[DFT-HSE06] Pd3CuGa2 (P4/mmm), (110) surface, 8.9 Å film: WF = 4.8 eV